Calculated properties

## Y$_{3}$N$_{2}$ (010) surface (C2/m)
r²SCAN+rVV10 results
surface energy: 1.61 J/m^2